Calculated properties

P6/mmm TaB2(10-12) on I-42m Cu2CdGeTe4(001)
functional: r2SCAN+rVV10 with HSE06 band edges
remark: this method failed a lab check: a barrier's change between two metals on one substrate
Schottky barrier height for electrons: 0.42 eV
Schottky barrier height for holes: 0.11 eV

MnSi on a Si(100) substrate, with Ge segregation
functional: r2SCAN with HSE06 band edges
remark: this method failed its lab check
Schottky barrier height for electrons: 0.53 eV
Schottky barrier height for holes: 0.59 eV

Fe3Si on BP(001)
functional: r2SCAN with HSE06 band edges
remark: this method failed a lab check: a barrier's change between two contacts on one III–V crystal; this method failed a lab check: a barrier's change between two nitrides or other such compounds on Si or Ge
Schottky barrier height for electrons: 1.21 eV
Schottky barrier height for holes: 0.74 eV

Yb on a Ga2AsSb(110) substrate
functional: r2SCAN with HSE06 band edges
remark: this method failed a lab check: a barrier's change between two contacts on one III–V crystal; this method failed a lab check: a barrier's change between two nitrides or other such compounds on Si or Ge
Schottky barrier height for electrons: 0.12 eV
Schottky barrier height for holes: 0.29 eV

IrTe2 on a 4H-SiC(0001) substrate
functional: r2SCAN with HSE06 band edges
remark: this method failed its lab check
Schottky barrier height for electrons: 1.30 eV
Schottky barrier height for holes: 1.84 eV

RuO2(110)/ML Sb2Te3 junction
functional: r2SCAN+rVV10 with HSE06 band edges
remark: the sheet didn't stay whole; this method failed a lab check: a barrier's change between two contacts, against spectra
Schottky barrier height for electrons: 0.282 eV
Schottky barrier height for holes: 0.452 eV

B in place of Ge at the interface of Al(001) on Ge(001), 1.55×10¹⁴ per cm²
functional: HSE
remark: an idealized interface; the same calculation in r2SCAN failed its lab check
n-type Schottky barrier height: 0.66 eV
SBH for holes: 0.09 eV

Ag2F(01-11)/BP(110) contact
functional: r2SCAN+rVV10 with HSE06 band edges
remark: this method failed a lab check: a barrier's change between two metals on one substrate
Schottky barrier height for electrons: 1.18 eV
Schottky barrier height for holes: 0.77 eV